DFT results

Within r²SCAN, B7MoSiTi3 (Cmcm, #63) is found to have a theoretical band gap Eg of 0.00 eV.
MoTe (P213, #198) was studied in r2SCANh, where its volume equals 19.9 Å³ per atom.
Ge2Ni7Zn6 (R-3m, #166) was studied in r²SCAN, where its crystal density equals 8.55 g cm⁻³, its E_hull (compound itself excluded from the hull) equals 20 meV per atom, its atomisation energy per atom equals 3.51 eV/atom and its electronic density of states at the Fermi level N(EF) equals 0.41 per eV per atom. As measured, Ge2Ni7Zn6 (filled Ni2Ti type, Fd-3m) has a density of 8.35 g/cm³ (X-ray density, X-ray diffraction).
F2NiSiSm2 (P63/mmc, #194) was studied in r2SCAN, with faces that a learned potential relaxed and DFT didn't, where its energy of formation of a 5 nm nanocrystal based on surface slabs optimised with an ML potential instead of DFT equals -2.240 eV/atom.
Within HSE, LiMo2S6V (P63/mcm, #193) is found to have a theoretical minimum vertical gap between the valence and conduction bands of 1.46 eV.
The (010) surface of La2GdHfO5N (Cmc21) was studied in r²SCAN, where its ionization energy equals 4.24 eV.
the BCuPt2 (10-12) surface (P63/mmc, #194) was studied in r²SCAN, where its surface energy per unit area equals 1.36 J/m².
Bi15Te17Y16 (P-42m, #111) was studied in r2SCAN+rVV10, where its ΔEf equals -1.22 eV/atom.
Within r²SCAN, Ga6Na4Pd7 (Im-3m, #229) is found to have a volume of 16.9 Å³ per atom.
Hf3SeTe (I4mm, #107) was studied in r2SCAN+rVV10, where its ΔEf equals -0.89 eV/atom.
Within r²SCAN, B9Mn8Si2V (Cmcm, #63) is found to have a ΔEf of -0.46 eV/atom.
Within r2SCAN+rVV10, the monoclinic CaO6Sr2W (100) surface is found to have a surface energy per unit area of 1.37 J/m².
the Pt3Ru4 (0001) surface (R-3m, #166) was studied in r²SCAN, where its E_vac − EF equals 5.43 eV.
Within HSE, Ca2Nd2Mn2O9 (P321) (remark: 4f moments left out; the magnetic order is undecided) is found to have a net magnetization of 0.13 μ_B/atom.
Within the study of a defect (r2SCAN, against HSE06's band edges, with one trapped carrier's self-interaction removed), a hydrogen interstitial in Ba3Bi4Br12Sr9 (R-3m, #166) is found to have an E_form (mid-gap Fermi level, growth conditions favoring the defect) of 1.06 eV.
CdClHHgS3Zn (Pm, #6) was studied in HSE06+D3, where its theoretical minimum vertical gap between the valence and conduction bands equals 2.52 eV, its theoretical band gap with SOC equals 2.51 eV, its crystal density equals 4.88 g cm⁻³ and its E_hull (compound itself excluded from the hull) equals 40 meV per atom.
Within HSE, LiO6SbY2 (P21/c, #14) is found to have a theoretical band gap Eg of 6.15 eV.
N2OZr2 (P-3m1, #164) was studied in r²SCAN, where its ionisation energy of a hydrogen-like donor equals 7.5 meV, its effective donor Bohr radius aD equals 28.2 Å and its static dielectric constant for point-charge screening equals 34.5.
Within r2SCAN+U, LaCoO3 (Pnma) is found to have a shear modulus μ of 70 GPa and an E-modulus of 184 GPa. In the lab, LaCoO3 (R-3c) shows a Young's modulus of 83 GPa (ceramic).
Within the study of a defect (r2SCAN+rVV10, against HSE06's band edges), a phosphorus substitutional on sulfur in Al12C5S8 (I-4, #82) is found to have an E_form (mid-gap Fermi level, growth conditions favoring the defect) of 1.52 eV.
Within r²SCAN, the (112) surface of TiVSb4 (P4/mcc) is found to have an E_vac − EF of 4.44 eV.
Within r2SCAN+rVV10, BiCsHf2S6 (C2/m, #12) is found to have a crystal density of 4.73 g cm⁻³, an E_hull (compound itself excluded from the hull) of 26 meV per atom and an atomisation energy per atom of 4.96 eV/atom.
Au2MgMn3Te12 (P2/m, #10) was studied in r²SCAN, where its shear modulus μ equals 18 GPa and its E-modulus equals 45 GPa.
Within r²SCAN, AgLaOSe (P4/nmm, #129) is found to have a shear modulus μ of 36 GPa and an E-modulus of 93 GPa.
Within r2SCAN+rVV10, HfMg2Se8Sn2 (P43, #78) is found to have a net magnetization of 0.00 μ_B/atom.
Within r²SCAN, the (001) surface of W5Si6 (I4/mmm) is found to have an E_vac − EF of 4.28 eV.
Ba3O12Sc2Te2 (P-4m2, #115) was studied in r²SCAN, where its ΔEf equals -2.62 eV/atom.
Within r2SCAN+rVV10, CsS5Sc3 (P21/m, #11) is found to have a Wulff-averaged surface energy of 0.57 J/m², a proportion of the equilibrium particle surface occupied by the dominant facet type of 32 %, a flatness of the Wulff construction of 1.12, an elongation of the equilibrium crystal shape of 1.08, a particle sphericity from the Wulff construction of 0.88 and an energy of formation of a 5 nm nanocrystal of -2.061 eV/atom.
the IrZr (112) surface (Pmma, #51) was studied in r²SCAN, where its surface energy per unit area equals 1.77 J/m².
Within LDA, the Ca2Pd6Si (10-14) surface (R-3m, #166) is found to have an E_vac − EF of 4.49 eV.
Within r²SCAN, BaO21V8 (P-1, #2) is found to have a theoretical band gap Eg of 1.39 eV.
Within r2SCAN+rVV10, ZnTiN2 (P21) is found to have a volume of 11.9 Å³ per atom.